DFT results

Formula; Space group; System; Theory; Result; lab value
CaNi3Zn2; P6/mmm; -; r2SCAN; mean atomic volume 15 Å^3/atom; -
BrCl2Ge2Li; P-3m1; -; HSE06; calculated E_g^dir 1.10 eV; -
perovskite-type rubidium niobate; Amm2; -; HSE06; calculated E_g^dir 4.47 eV; -
Cl4OsSc4; C2/c; -; HSE06; "calculated E_g^dir 1.44 eV; calculated E_gap with SO coupling 1.29 eV"; -
AuCuSn2; P-3m1; -; r2SCAN; mean atomic volume 21 Å^3/atom; -
Na3AlP2; Ibam; temperature: 300; Boltzmann equation in PET-MAD (on a structure that the potential relaxed and DFT didn't); phonon mean free path at which the normalized cumulative κ_L reaches 0.5 (BTE with an MLFF, T = 300 K) 3.3 nm; -
Rb2C3O3; P-62m; -; r²SCAN, of the electrons alone, at long wavelengths; "refractive index (RI) 1.564; double refraction 0.170"; -
Cl3Cu4Li7; Cmmm; no spin; optB86b-vdW; mean atomic volume 16 Å^3/atom; -
BaNa; Pm-3m; -; PBE; formation energy 0.0 eV atom⁻¹; -
NbReSi; P-62m; -; r²SCAN, for the best-conducting or the mean polarisation; lowest plasmon energy for the electric field along the most conductive direction or averaged over directions 23.51 eV; -
matlockite (lead chlorofluoride); P4/nmm; -; r2SCAN; formation energy -2.0 eV atom⁻¹; formation enthalpy = -534.7 kJ/mol (298 K)
CuGeMg; Pnma; -; r²SCAN+rVV10; "mean absorption cross section per unit volume of a small sphere in water at wavelengths from 700 to 1350 nm 6.3 μm² per μm³; mean absorption cross section per unit volume of a small sphere in water at wavelengths from 400 to 700 nm 13.4 μm² per μm³"; -
ScZr3Cd4; Im-3m; -; r2SCAN; electron group velocity at the Fermi surface 3.77 10⁵ m/s; -
Be2CuN3Ta3; P3m1; -; r2SCAN; "calculated density 11.79 g/cm3; E_hull (compound itself excluded from the hull) 294 meV atom⁻¹; energy of cohesion 6.24 eV atom⁻¹; DOS at E_F 0.32 per eV per atom"; -
Li2BiSb; Fm-3m; -; r2SCAN; mean atomic volume 22 Å^3/atom; -
O3OsPb; P-1; -; r2SCAN; mean atomic volume 17 Å^3/atom; -